Computed values

According to r2SCAN+rVV10 on r2SCAN geometries, one impact of a neutral 25 eV Ar atom on (100)-oriented Si slab with a 2×1 reconstruction and every dimer atom singly terminated by Br (incident along the normal, on a line that passes 0.93 Å from Br 2.1 Å above the top and 0.70 Å from Si at the top, slab at 0 K) (remark: not checked against measurements; one trajectory, not a mean) has a net energy change of the relaxed slab plus any departed species at rest, relative to the pristine slab and the free projectile of 5.97 eV.
According to r²SCAN, one impact of a neutral 15 eV Ar atom on fluorinated m-HfO$_{2}$($\bar{1}$11) (18.3 F/nm²) (incident along the normal, aimed at a point 0.1 Å from the highest Hf atom, on a line that passes 0.54 Å from F 1.8 Å above the top and 0.10 Å from Hf at the top, slab at 0 K) (remark: not checked against measurements; one trajectory, not a mean) has a net energy change of the relaxed slab plus any departed species at rest, relative to the pristine slab and the free projectile of 1.23 eV.